Formula & Space group & System & Theory & Remark & Vacuum work function [eV] \\
\hline
Sc$_4$Pd$_2$CuIn intermetallic & No. 166 & (10$\bar{1}$0) face, 5.4 Å film & DFT (r2SCAN) & - & 3.5 \\
TiPdIn intermetallic & - & (10$\bar{1}$0)-oriented film, about 8 Å thick, with Zn for the outermost In & optB88-vdW & - & 5.0 \\
InSbSe & - & Te substituting for Sb (site 2 of 2) in a sheet, 1 in 12 & hybrid DFT (HSE06) & doubtful & 3.8 \\
Sr2NiCuP2 & P-6m2 & (11-20) surface, 4.0 Å film & DFT (PBEsol) & - & 3.3 \\
Cu$_3$Si$_2$ (copper silicide) & No. 166 & (10$\bar{1}$1) face, 9.3 Å film & hybrid DFT (HSE06) & - & 4.6 \\
Ti4C2GeSn & P-6m2 & (11-20) surface, 7.8 Å film & TM & - & 3.7 \\
Sr$_5$MgIn$_4$ intermetallic & - & (110)-oriented film, about 9 Å thick, with Hg for the outermost In & DFT (PBEsol) & - & 2.8 \\
Pd$_3$Au intermetallic & No. 139 & (100) face, 9.8 Å film & DFT (PBEsol) & - & 5.3 \\